Computed values

- V_O defect in amorphous In-Ga-Zn oxide, In/Ga/Zn = 4/1/1, simulation cell of 174 atoms, sample ID 1: HSE06 (relaxed in HSE06) + transition-state theory with r2SCAN prefactors (remark: a learned potential made the glass; not checked against measurements) Ea from an Arrhenius fit of the defect diffusivity over 100–400 °C, charge state +2 1.25 eV, log10 of the frequency factor D0 for diffusion in cm²/s, charge +2, 100–400 °C -1.6
- H_i in a-Ga-Zn-O (Ga:Zn = 1:5), simulation cell of 150 atoms, sample ID 1: HSE06 (relaxed in HSE06) + transition-state theory with r2SCAN prefactors (remark: a learned potential made the glass; the activation energy is too high, to judge by measurements) Ea from an Arrhenius fit of the defect diffusivity over 100–400 °C, charge state +1 1.42 eV, log10 of the frequency factor D0 for diffusion in cm²/s, charge +1, 100–400 °C -0.6
- interstitial H in amorphous In-Ga-Zn oxide (In:Ga:Zn = 4:2:3), 168-atom sample no. 6: HSE06 (relaxed in HSE06) + transition-state theory with r2SCAN prefactors (remark: a learned potential made the glass; the activation energy is too high, to judge by measurements) Ea from an Arrhenius fit of the defect diffusivity over 100–400 °C, charge state +1 1.18 eV, log10 of the frequency factor D0 for diffusion in cm²/s, charge +1, 100–400 °C -1.1
- H at an interstitial site in amorphous In-Ga-Zn oxide (In:Ga:Zn = 1:1:2 at. ratio), simulation cell of 162 atoms, sample ID 8: HSE06 (relaxed in HSE06) + transition-state theory with r2SCAN prefactors (remark: a learned potential made the glass; the activation energy is too high, to judge by measurements) Ea from an Arrhenius fit of the defect diffusivity over 100–400 °C, charge state +1 1.04 eV, log10 of the frequency factor D0 for diffusion in cm²/s, charge +1, 100–400 °C -2.1
- an O vacancy in amorphous In-Zn oxide (In:Zn = 1:2), 156-atom sample no. 3: DD-PBE0 + transition-state theory with r2SCAN prefactors (remark: a learned potential made the glass; not checked against measurements) Ea from an Arrhenius fit of the defect diffusivity over 100–400 °C, charge state +2 1.33 eV, log10 of the frequency factor D0 for diffusion in cm²/s, charge +2, 100–400 °C -1.7
- oxygen vacancy in low-density amorphous InGaZnO4 (5.24 g/cm³), simulation cell of 168 atoms, sample ID 3: HSE06 (relaxed in HSE06) + transition-state theory with r2SCAN prefactors (remark: a learned potential made the glass; not checked against measurements; corrected for the glass's own relaxation) Ea from an Arrhenius fit of the defect diffusivity over 100–400 °C, charge state +2 1.80 eV, log10 of the frequency factor D0 for diffusion in cm²/s, charge +2, 100–400 °C 0.9
- H at an interstitial site in amorphous In-Ga-Zn oxide (In:Ga:Zn = 1:2:1 at. ratio), simulation cell of 171 atoms, sample ID 8: DD-PBE0 + transition-state theory with r2SCAN prefactors (remark: a learned potential made the glass; the activation energy is too high, to judge by measurements) Ea from an Arrhenius fit of the defect diffusivity over 100–400 °C, charge state +1 1.69 eV, log10 of the frequency factor D0 for diffusion in cm²/s, charge +1, 100–400 °C -0.8
- interstitial H in amorphous In-Ga oxide (In:Ga = 1:2), 180-atom sample no. 2: HISS + transition-state theory with r2SCAN prefactors (remark: a learned potential made the glass; the activation energy is too high, to judge by measurements) Ea from an Arrhenius fit of the defect diffusivity over 100–400 °C, charge state +1 1.45 eV, log10 of the frequency factor D0 for diffusion in cm²/s, charge +1, 100–400 °C -0.6
- interstitial H in amorphous In-Zn oxide (In:Zn = 5:1), 174-atom sample no. 3: HSE06 (relaxed in HSE06) + transition-state theory with r2SCAN prefactors (remark: a learned potential made the glass; the activation energy is too high, to judge by measurements; corrected for the glass's own relaxation) Ea from an Arrhenius fit of the defect diffusivity over 100–400 °C, charge state +1 1.04 eV, log10 of the frequency factor D0 for diffusion in cm²/s, charge +1, 100–400 °C -2.0
- H at an interstitial site in amorphous In-Ga-Zn oxide (In:Ga:Zn = 2:3:1 at. ratio), simulation cell of 174 atoms, sample ID 2: r2SCAN + transition-state theory (remark: a learned potential made the glass; the activation energy is too high, to judge by measurements) Ea from an Arrhenius fit of the defect diffusivity over 100–400 °C, charge state +1 1.60 eV, log10 of the frequency factor D0 for diffusion in cm²/s, charge +1, 100–400 °C -1.4
- V_O defect in amorphous In-Ga-Zn oxide, In/Ga/Zn = 3/1/1, simulation cell of 168 atoms, sample ID 4: DD-PBE0 + transition-state theory with r2SCAN prefactors (remark: a learned potential made the glass; not checked against measurements; the highest saddle's energy is only estimated) Ea from an Arrhenius fit of the defect diffusivity over 100–400 °C, charge state +2 1.20 eV, log10 of the frequency factor D0 for diffusion in cm²/s, charge +2, 100–400 °C -1.7
- H_i in a-Ga-Zn-O (Ga:Zn = 5:1), average over samples: DD-PBE0 + transition-state theory with r2SCAN prefactors (remark: a learned potential made the glass; the activation energy is too high, to judge by measurements) Ea from an Arrhenius fit of the defect diffusivity over 100–400 °C, charge state +1 1.36 eV
- interstitial H in amorphous In-Zn oxide (In:Zn = 1:1), 162-atom sample no. 5: HSE06 + transition-state theory with r2SCAN prefactors (remark: a learned potential made the glass; the activation energy is too high, to judge by measurements) Ea from an Arrhenius fit of the defect diffusivity over 100–400 °C, charge state +1 1.35 eV, log10 of the frequency factor D0 for diffusion in cm²/s, charge +1, 100–400 °C -0.7
- H at an interstitial site in amorphous In-Ga-Zn oxide (In:Ga:Zn = 5:1:3 at. ratio), simulation cell of 168 atoms, sample ID 3: r2SCAN + transition-state theory (remark: a learned potential made the glass; the activation energy is too high, to judge by measurements) Ea from an Arrhenius fit of the defect diffusivity over 100–400 °C, charge state +1 1.18 eV, log10 of the frequency factor D0 for diffusion in cm²/s, charge +1, 100–400 °C -1.9
- O vacancy in a-Ga2O3, simulation cell of 180 atoms, sample ID 5: HSE06 (relaxed in HSE06) + transition-state theory with r2SCAN prefactors (remark: a learned potential made the glass; not checked against measurements) Ea from an Arrhenius fit of the defect diffusivity over 100–400 °C, charge state +2 2.05 eV, log10 of the frequency factor D0 for diffusion in cm²/s, charge +2, 100–400 °C -0.2
- interstitial H in amorphous In-Ga-Zn oxide (In:Ga:Zn = 3:2:1), 174-atom sample no. 8: HSE06 (relaxed in HSE06) + transition-state theory with r2SCAN prefactors (remark: a learned potential made the glass; the activation energy is too high, to judge by measurements) Ea from an Arrhenius fit of the defect diffusivity over 100–400 °C, charge state +1 1.02 eV, log10 of the frequency factor D0 for diffusion in cm²/s, charge +1, 100–400 °C -1.9